formula; theory; remark; activation energy for migration of the Mn–vacancy pair on Ru sites along [12̄10] [eV]; activation energy for migration of the Mn–vacancy pair on Ru sites along [101̄1̄] [eV]; Mn interstitial(cy) migration barrier along [12̄10] [eV]
Mn diffusion along the [12̄10] symmetric tilt boundary with a (101̄2) boundary plane in hcp Ru; r2SCAN; this method missed its lab check; 2.24; 2.61; 0.68